First-principles data

We ran r²SCAN on r²SCAN+rVV10 geometries on a surface Hf atom (bonded to 5 O, and to O of the adsorbate; 0.8 Å below the adsorbate-free surface's top heavy atom; one of 2 alike) beside intact adsorbed Si(OEt)4 on bare, unpassivated (001) surface of the monoclinic polymorph of HfO2 (surface coverage 0.95 nm⁻²) (remark: the surface is metastable, as it has a lower form; partly dissociated, with a bond stretched by over 18%; at best metastable, as a reacted form is lower) and found that its Hf Bader charge (ground state) is 2.60 e, its final-state Bader charge of Hf, including the core-hole charge is 2.74 e and its max–min spread in initial-state Hf 4f7/2 chemical shifts among like atoms is 0.18 eV.